Calculated properties

| crystal | space group | case | theory | result |
|---|---|---|---|---|
| Rh<sub>6</sub>CoNi | Pmma | 2 + 2 superlattice | DFT-PBEsol | mean bond length at the Ni site for 12-fold coordination 2.635 angstrom |
| Ir<sub>2</sub>Co<sub>3</sub>Ni<sub>3</sub> | Pmn2<sub>1</sub> | 2 + 2 superlattice | DFT-r2SCAN | mean bond length at the Ni site for 12-fold coordination 2.549 angstrom |
| Ir3NiAu | P2/m | 1 + 1 superlattice | DFT-r2SCAN | mean bond length at the Ni site for 12-fold coordination 2.726 angstrom; mean bond length at the Au site for 12-fold coordination 2.735 angstrom |
| Co<sub>4</sub>NiPt | Pmn2<sub>1</sub> | 2 + 2 superlattice | DFT-PBEsol | mean bond length at the Ni site for 12-fold coordination 2.510 angstrom |
| Ta<sub>2</sub>NiRh | Pmm2 | 3 + 3 superlattice | DFT-r2SCAN | mean bond length at the Ni site for 12-fold coordination 2.735 angstrom |